With HSE06, we obtain for CsHg$_2$Li$_2$RbS$_4$ [No. 35] a calculated band gap of 3.45 eV. With LAK, we obtain for TaNiSi [F-43m] (at 5 GPa) a calculated band gap of 0.00 eV. With WC, we obtain for MgZnSe$_2$ (magnesium zinc selenide) [No. 156] (uniaxially strained by -3% along [0001]) a calculated band gap of 1.55 eV. Calculations on ZnHfO3 [R3c] with HSE06 yield a calculated band gap of 5.38 eV.